| Crystal | System | Theory | Remark | Result |
|---|---|---|---|---|
| reaction Ni(CH2CHCH2)2(g) + 3 SiH3Cl(g) → NiSi2(s) + SiCl3CH2CHCH2(g) + CH3CHCH2(g) + 4 H2(g) | - | RPBE//rev-vdW-DF2 | this method missed its lab check, putting depositions too far uphill | electronic reaction energy -2.50 eV; reaction free energy with each gas at 1 bar (200 °C) -3.45 eV; reaction free energy with each gas at 1 bar (300 °C) -3.65 eV; reaction free energy with each gas at 1 bar (400 °C) -3.85 eV |
| amorphous In-Ga-Zn-O (In:Ga:Zn = 10:1:1) | O atom (bonded to 4 In; 3.87 Å from the defect) at an O vacancy holding two H (charge 0; as two H on metals; the missing O was bonded to 3 In and 1 Ga; nearest metals Ga at 1.8 Å, In at 2.3 Å, In at 2.4 Å, In at 2.5 Å and In at 3.6 Å) | HSE06 on r²SCAN geometries | such values missed their lab check; a learned potential made the glass; includes a lasting rearrangement of the glass | quadrupole coupling C_Q of ¹⁷O -2.85 MHz |